Computed values

| Compound | Symmetry | Theory | Mean Bader charge (Hf) [e] | Mean Bader charge (Ru) [e] | Mean Bader charge (Si) [e] |
|---|---|---|---|---|---|
| orthorhombic RuHf<sub>2</sub>Si<sub>2</sub> | Immm, #71 | DFT (r2SCAN) | 1.54 | -1.46 | -0.81 |